First-principles data

## Zr<sub>3</sub>O (space group #182), +1.5% isotropic strain within the (11-20) plane
PET-MAD-S 1.6 (machine-learned potential) results
energy relative to the unstrained cell: 5.198 meV/atom
mean in-plane stress, positive in tension: 3.111 GPa

## titania(B) (space group #12), +1% strain along [100], no Poisson relaxation
GFN1-xTB (tight binding) results
energy relative to the unstrained cell: 0.744 meV/atom
uniaxial stress, positive in tension: 2.204 GPa

## Mn3Si (space group Fm-3m), +1% biaxial strain in the (001) plane, other dimensions held
MACE-MPA-0 (machine-learned potential) results
energy relative to the unstrained cell: 2.260 meV/atom
mean in-plane stress, positive in tension: 3.216 GPa

## Al<sub>4</sub>Co<sub>3</sub> (space group #139), -0.75% isotropic strain within the (001) plane
PBEsol results
energy relative to the unstrained cell: 0.899 meV/atom
mean in-plane stress, positive in tension: -1.503 GPa

## GaZnMg<sub>4</sub> (space group #123), +3% strain applied along the [100] axis
r2SCAN results
remark: doubtful
energy relative to the unstrained cell: 3.062 meV/atom

## CoYSm (space group #71), -1% isotropic strain within the (100) plane
MACE-MPA-0 (machine-learned potential) results
energy relative to the unstrained cell: 1.162 meV/atom
mean in-plane stress, positive in tension: -0.752 GPa

## vysotskite (palladium(II) sulfide) (space group #84), +2.4% strain applied along the [100] axis
PBEsol results
energy relative to the unstrained cell: 2.770 meV/atom
uniaxial stress, positive in tension: 2.280 GPa

## Zn<sub>6</sub>CdSe<sub>7</sub> (space group #160), -0.75% isotropic strain within the (0001) plane
Stillinger-Weber (force field) results
energy relative to the unstrained cell: 0.985 meV/atom
mean in-plane stress, positive in tension: -0.889 GPa

## tetragonal calcium titanium oxide perovskite, under +1.5% shear between [100] and [001]
r2SCAN results
energy relative to the unstrained cell: 0.969 meV/atom
shear stress: 1.775 GPa

## wurtzite zinc(II) selenide, -0.75% strain applied along the [1-100] axis
Stillinger-Weber (force field) results
energy relative to the unstrained cell: 0.297 meV/atom
uniaxial stress, positive in tension: -0.471 GPa

## PtFeMnTi (space group #47), -1.2% strain applied along the [001] axis
CHGNet 0.3.0 (machine-learned potential) results
energy relative to the unstrained cell: 0.612 meV/atom
uniaxial stress, positive in tension: -1.103 GPa

## SnAs<sub>4</sub>Se<sub>7</sub> (space group #164), +1.2% strain applied along the [11-20] axis
r²SCAN+rVV10 results
energy relative to the unstrained cell: 0.862 meV/atom
uniaxial stress, positive in tension: 1.008 GPa

## Ba4Sr3MgGe4 (space group Pm), +2.25% biaxial strain in the (001) plane, other dimensions held
MACE-MPA-0+D3(BJ) (machine-learned potential) results
energy relative to the unstrained cell: 7.100 meV/atom
mean in-plane stress, positive in tension: 1.443 GPa

## HgMgGe<sub>2</sub>P<sub>4</sub> (space group #82), +1.2% strain applied along the [001] axis
SevenNet-0+D3(BJ) (machine-learned potential) results
energy relative to the unstrained cell: 0.311 meV/atom
uniaxial stress, positive in tension: 0.381 GPa

## ordered Mg<sub>0.5</sub>Zn<sub>0.5</sub>Te (space group #31), +3% strain applied along the [100] axis
r2SCAN results
energy relative to the unstrained cell: 4.333 meV/atom
uniaxial stress, positive in tension: 1.441 GPa

## ZnIrMg<sub>2</sub>O<sub>6</sub> (space group #146), under +3% shear between [11-20] and [0001]
MACE-MPA-0 (machine-learned potential) results
energy relative to the unstrained cell: 0.930 meV/atom
shear stress: 0.907 GPa

## cubic antiperovskite SnBa<sub>3</sub>O, ε<sub>biax</sub> = +3% in the (001) plane, all other strains zero
WC results
energy relative to the unstrained cell: 17.26 meV/atom
mean in-plane stress, positive in tension: 2.746 GPa

## Sn3S (space group Pmm2), +3% biaxial strain in the (001) plane, other dimensions held
PBEsol results
energy relative to the unstrained cell: 17.85 meV/atom
mean in-plane stress, positive in tension: 3.409 GPa

## ordered Hg<sub>0.4</sub>Cd<sub>0.6</sub>Te (space group #160), -1% isotropic strain within the (11-20) plane
Stillinger-Weber (force field) results
energy relative to the unstrained cell: 1.528 meV/atom
mean in-plane stress, positive in tension: -0.729 GPa

## Rh<sub>2</sub>LaO<sub>6</sub> (space group #162), ε<sub>biax</sub> = +2.4% in the (10-10) plane, all other strains zero
r2SCAN results
remark: doubtful
energy relative to the unstrained cell: 13.48 meV/atom

## In<sub>2</sub>AlPdRh<sub>2</sub>Zr<sub>3</sub> (space group #38), -2% isotropic strain within the (001) plane
PBEsol results
remark: doubtful
energy relative to the unstrained cell: 9.565 meV/atom

## CuInBr4 (space group C2/m), +2.4% biaxial strain in the (100) plane
rev-vdW-DF2 results
energy relative to the unstrained cell: 5.834 meV/atom
mean in-plane stress, positive in tension: 1.451 GPa

## PdPt<sub>7</sub> (space group #225), +2.25% isotropic strain within the (001) plane
PET-MAD-S 1.6 (machine-learned potential) results
energy relative to the unstrained cell: 4.062 meV/atom
mean in-plane stress, positive in tension: 1.854 GPa

## Ni<sub>2</sub>PtCo<sub>3</sub>W<sub>2</sub> (space group #25), +0.75% strain applied along the [001] axis
PET-OMat-S (machine-learned potential) results
energy relative to the unstrained cell: 0.536 meV/atom
uniaxial stress, positive in tension: 1.756 GPa